First-principles data

crystal & symmetry & system & functional & remark & result \\
\hline
IrIn5 & I4/mcm & (100) surface, 7.1 Å film & DFT-r2SCAN & - & work function 4.09 eV \\
In₂Ti₂O₇ & No. 12 & (110) face, t_film = 10.4 Å & DFT-PBEsol & - & theoretical band gap 2.86 eV \\
Zr2TiGeO8 & C222 & Nb substituting for Ti, 1 in 4 & BEEF-vdW & - & net spin moment of the cell 0.999 μB; largest spin moment on one atom 0.303 μB \\
Cu₂CdSiSe₄ & No. 39 & - & DFT-r2SCAN & - & volume 22.8 Å³ per atom \\
HfCl₂Br₂ & No. 13 & - & HSE06+D3(BJ) & - & theoretical widest gap near the Fermi level 4.485 eV; theoretical gap between filled and empty levels 4.485 eV \\
Sn₂TiO₄ & No. 135 & arsenic incorporated on the tin sublattice, sublattice concentration 1/8 & r2SCAN+rVV10 & doubtful: the run may have ended in a false, metastable or unconverged electronic or spin state & net spin moment of the cell 0.500 μB \\
FeRh2In & Fm-3m & (110) surface, 4.4 Å film & DFT-r2SCAN & - & work function 4.56 eV \\
Co₄Al₅Si & No. 12 & - & r2SCAN-L & - & density of states within about 0.2 eV of the Fermi level 0.567 states/eV per atom \\
PtSSe & No. 164 & - & r2SCAN+D3(BJ) & - & theoretical smallest direct gap 0.763 eV \\
Ag₂Cu₃ & No. 123 & - & PET-OMAD-S (machine-learned potential) & - & volume 13.5 Å³ per atom \\
InGaSeTe & No. 160 & neutral indium monovacancy (next to 1 Ga and 3 Te), supercell of 32 atoms & r2SCAN+D3(BJ) & - & mean outward shift of the defect site's first shell of neighbours -0.544 Å; largest shift of a host atom 0.674 Å \\
Sc₅NO₅ & No. 12 & (100) face, t_film = 14.0 Å & HISS & - & density of states within about 0.2 eV of the Fermi level 0.155 states/eV per atom \\
Y2PdAg & Fm-3m & Pb substituting for Ag, 25% Pb & r2SCAN+rVV10 & - & density of states within about 0.4 eV of the Fermi level 0.646 states/eV per atom \\
Ca3Cu7MgZn & R3m & - & DFT-r2SCAN & - & density 5.383 g/cm³; mean distance to the nearest neighbour 2.675 Å; lattice constant a 5.264 Å; lattice constant c 25.25 Å; mean distance from Zn to its 6 nearest neighbours 2.590 Å; mean distance from Mg to its 6 nearest neighbours 2.624 Å \\
Sr₂MgZn & No. 160 & tin incorporated on the magnesium sublattice, sublattice concentration 1/7 & DFT-PBEsol & - & density of states within about 0.4 eV of the Fermi level 0.910 states/eV per atom \\
Zr₃O & No. 167 & (101̄0) face, t_film = 6.5 Å & DFT-HSE06 & - & work function 2.99 eV \\